Within r2SCAN, LaGa2Al in Ama2 is found to have an occupation n_5d per La atom of 2.3, an occupied La 5d band center relative to the Fermi level of -2.02 eV, an occupation n_4f per La atom of 0.1, an occupied La 4f band center relative to the Fermi level of -1.36 eV, an occupation n_4s per Ga atom of 1.1 and an occupied Ga 4s band center relative to the Fermi level of -5.85 eV.

As1 Fe2 N1 Sr1 in Cmcm was studied in r2SCAN, where its occupation n_2p per N atom equals 4.5 and its occupied N 2p band center relative to the Fermi level equals -3.67 eV.